Calculated properties

At the harmonic transition-state theory on rev-vdW-DF2 level, the reaction HCOOH* → COOH* + H* on Ir(211) precovered with 9.1 CO per nm² (1.09 nm² cell) (remark: this method missed its lab check on clean surfaces' barriers) shows a log₁₀ of the forward rate constant kf (s⁻¹) at 200 °C of 6.0, a log₁₀ of the forward rate constant kf (s⁻¹) at 300 °C of 7.2, a log₁₀ of the forward rate constant kf (s⁻¹) at 400 °C of 8.0 and a log10 of the backward rate constant in site⁻¹ s⁻¹ at 300 °C and unit coverages of 2.8. According to harmonic transition-state theory on RPBE//rev-vdW-DF2, the reaction Al(C2H5)(EtCp)* → Al(EtCp)* + C2H5* on Al-terminated Ni2Al3(10-11) (remark: an adsorbate's ring lies on the surface, and has nearly left its metal; the barrier may be too low, as DFT didn't follow the whole path; the barrier may be far too high, as the path may not begin at the reactant's lowest pose) has a log₁₀ of the forward rate constant kf (s⁻¹) at 200 °C of 7.9, a log₁₀ of the forward rate constant kf (s⁻¹) at 300 °C of 8.9 and a log₁₀ of the forward rate constant kf (s⁻¹) at 400 °C of 9.5. According to harmonic transition-state theory on RPBE//rev-vdW-DF2, the reaction SiH3SiH* → SiH3* + SiH* on Ni/Si-terminated NiSi(010) (axes b < a < c) (remark: the saddle has no imaginary mode on a rigid slab; the saddle is mainly another motion than the bond's breaking) has a log₁₀ of the forward rate constant kf (s⁻¹) at 200 °C of 8.2, a log₁₀ of the forward rate constant kf (s⁻¹) at 300 °C of 9.1 and a log₁₀ of the forward rate constant kf (s⁻¹) at 400 °C of 9.7. According to harmonic transition-state theory on RPBE//rev-vdW-DF2, adsorbed CH3O → adsorbed CH3 + adsorbed O on θ-CuAl2(101) with Al/Cu termination has a log₁₀ of the forward rate constant kf (s⁻¹) at 200 °C of -0.3, a log₁₀ of the forward rate constant kf (s⁻¹) at 300 °C of 2.2, a log₁₀ of the forward rate constant kf (s⁻¹) at 400 °C of 3.9 and a log10 of the backward rate constant in site⁻¹ s⁻¹ at 300 °C and unit coverages of -6.8. According to harmonic transition-state theory on r²SCAN+rVV10//rev-vdW-DF2, the reaction CH3C(CH)(CH2)NH2* → CH3C(C)(CH2)NH2* + H* on Pt(111) (remark: the same calculation in rev-vdW-DF2 missed its lab check on barriers) has a log₁₀ of the forward rate constant kf (s⁻¹) at 200 °C of 7.8, a log₁₀ of the forward rate constant kf (s⁻¹) at 300 °C of 8.8, a log₁₀ of the forward rate constant kf (s⁻¹) at 400 °C of 9.5 and a log10 of the backward rate constant in site⁻¹ s⁻¹ at 300 °C and unit coverages of 6.3. According to harmonic transition-state theory on RPBE//rev-vdW-DF2, the reaction HfH(NH2)Cl2* → HfHCl2* + NH2* on Hf/N-terminated HfN(100) has a log₁₀ of the forward rate constant kf (s⁻¹) at 200 °C of -3.9, a log₁₀ of the forward rate constant kf (s⁻¹) at 300 °C of -1.0, a log₁₀ of the forward rate constant kf (s⁻¹) at 400 °C of 1.1 and a log10 of the backward rate constant in site⁻¹ s⁻¹ at 300 °C and unit coverages of 9.3. According to harmonic transition-state theory on optB88-vdW//rev-vdW-DF2, MoO2F2(ads) → MoO2F(ads) + F(ads) on Mo(110) at an O precoverage of 10.7 nm⁻² (1.12 nm² cell) (remark: the same calculation in rev-vdW-DF2 missed its lab check on clean surfaces' barriers; the layer rearranges into a higher form than its reference, and a lower one may exist; the layer has a lower arrangement that the search missed) has a log₁₀ of the forward rate constant kf (s⁻¹) at 200 °C of 10.1, a log₁₀ of the forward rate constant kf (s⁻¹) at 300 °C of 10.5 and a log₁₀ of the forward rate constant kf (s⁻¹) at 400 °C of 10.8. At the harmonic transition-state theory on rev-vdW-DF2 level, the reaction Al(N(CH3)2)2(hfac)* → Al(N(CH3)2)2* + hfac* on Al/Cu-terminated η2-CuAl(001) (axes b < c < a) (hfac: hexafluoroacetylacetonate) (remark: this method missed its lab check on barriers; the barrier may be too low, as DFT didn't follow the whole path) shows a log₁₀ of the forward rate constant kf (s⁻¹) at 200 °C of 4.1, a log₁₀ of the forward rate constant kf (s⁻¹) at 300 °C of 5.6, a log₁₀ of the forward rate constant kf (s⁻¹) at 400 °C of 6.7, a log10 of the backward rate constant in site⁻¹ s⁻¹ at 300 °C and unit coverages of 7.0 and a log10 of the reactive sticking coefficient at 300 °C of 0.0. According to harmonic transition-state theory on r²SCAN+rVV10//rev-vdW-DF2, the surface reaction Al(CH3)3_ads → Al(CH3)2_ads + CH3_ads on Ru(10-15) with an Al precoverage of 5.9 × 10¹⁴ atoms/cm² (1.35 nm² cell) (remark: the same calculation in rev-vdW-DF2 missed its lab check on clean surfaces' barriers; an adsorbed state may be short-lived; it may split as it lands; no saddle, as the path falls straight to the products; may be too fast, as any rise to the separated fragments isn't counted; further bonds break past the saddle) has a log₁₀ of the forward rate constant kf (s⁻¹) at 200 °C of 11.5, a log₁₀ of the forward rate constant kf (s⁻¹) at 300 °C of 11.8 and a log₁₀ of the forward rate constant kf (s⁻¹) at 400 °C of 12.0. According to harmonic transition-state theory on optB88-vdW//rev-vdW-DF2, the reaction Al(CH3)I* → Al(CH3)* + I* on Cu(111) (remark: the same calculation in rev-vdW-DF2 missed its lab check on barriers; a bond is so stretched that an adsorbate may be little more than its pieces) has a log₁₀ of the forward rate constant kf (s⁻¹) at 200 °C of 11.6, a log₁₀ of the forward rate constant kf (s⁻¹) at 300 °C of 11.7 and a log₁₀ of the forward rate constant kf (s⁻¹) at 400 °C of 11.8. According to harmonic transition-state theory on r²SCAN+rVV10//rev-vdW-DF2, cyclo[CCCHCHCCHCHCH]* → CHCHCCCHCHCCH* on Rh(100) (remark: the same calculation in rev-vdW-DF2 missed its lab check on barriers) has a log₁₀ of the forward rate constant kf (s⁻¹) at 200 °C of 4.6, a log₁₀ of the forward rate constant kf (s⁻¹) at 300 °C of 6.2, a log₁₀ of the forward rate constant kf (s⁻¹) at 400 °C of 7.3 and a log10 kb(300 °C) in s⁻¹, backward reaction of -5.0. According to harmonic transition-state theory on rev-vdW-DF2, the reaction Al(C2H5)3* + ZrCpCl3* → Al(C2H5)3Cl* + ZrCpCl2* on Al-terminated D023-ZrAl3(110) (remark: this method missed its lab check on barriers) has a log10 of the forward rate constant in s⁻¹ at 200 °C, per site at unit coverages of 4.8, a log10 of the forward rate constant in s⁻¹ at 300 °C, per site at unit coverages of 6.3, a log10 of the forward rate constant in s⁻¹ at 400 °C, per site at unit coverages of 7.3 and a log10 of the backward rate constant in site⁻¹ s⁻¹ at 300 °C and unit coverages of 5.0. At the harmonic transition-state theory on RPBE//rev-vdW-DF2 level, AlH(CH3)2* → Al(CH3)2* + H* on Al-terminated RuAl(100) with 2.5 EtCp nm⁻² preadsorbed (1.61 nm² cell) (remark: the layer rearranges into a higher form than its reference, and a lower one may exist; the search may have missed a lower arrangement of the layer; the reactant is unbound in this method, so this means little) shows a log₁₀ of the forward rate constant kf (s⁻¹) at 200 °C of -3.2, a log₁₀ of the forward rate constant kf (s⁻¹) at 300 °C of -0.3 and a log₁₀ of the forward rate constant kf (s⁻¹) at 400 °C of 1.8. According to harmonic transition-state theory on optB88-vdW//rev-vdW-DF2, SiBrCl* → SiCl* + Br* on the Si-terminated Mo5Si3(110) surface (remark: the same calculation in rev-vdW-DF2 missed its lab check on barriers) has a log₁₀ of the forward rate constant kf (s⁻¹) at 200 °C of 6.4, a log₁₀ of the forward rate constant kf (s⁻¹) at 300 °C of 7.5, a log₁₀ of the forward rate constant kf (s⁻¹) at 400 °C of 8.2 and a log10 of the backward rate constant in site⁻¹ s⁻¹ at 300 °C and unit coverages of 3.7. At the harmonic transition-state theory on optB88-vdW//rev-vdW-DF2 level, the reaction Ni(cyclo[CCHCHCHCH])(CH2CHCH2)* → Ni(CH2CHCH2)* + cyclo[CCHCHCHCH]* on Ni(111) (remark: the same calculation in rev-vdW-DF2 missed its lab check on barriers; an adsorbate's ring lies on the surface, and has nearly left its metal; no saddle, and the path may rise further) shows a log₁₀ of the forward rate constant kf (s⁻¹) at 200 °C of 4.7, a log₁₀ of the forward rate constant kf (s⁻¹) at 300 °C of 6.4 and a log₁₀ of the forward rate constant kf (s⁻¹) at 400 °C of 7.4. According to harmonic transition-state theory on RPBE//rev-vdW-DF2, the reaction Ta(CH3)3Cl2* → Ta(CH3)3Cl* + Cl* on Si-terminated TaSi2(10-12) precovered with 7.9 Cl per nm² (1.53 nm² cell) (remark: the surface itself rearranges; the layer rearranges into a lower form than its reference; the layer has a lower arrangement that the search missed; counts from the reactant's rearranged layer; the top may be too high, as its layer is in a higher form than the reactant's; may include a further rebuilding of the surface; no saddle was found on the path; may be too fast, as any rise to the separated fragments isn't counted; the reactant is unbound in this method, so this means little) has a log₁₀ of the forward rate constant kf (s⁻¹) at 200 °C of -4.7, a log₁₀ of the forward rate constant kf (s⁻¹) at 300 °C of -1.3 and a log₁₀ of the forward rate constant kf (s⁻¹) at 400 °C of 1.2.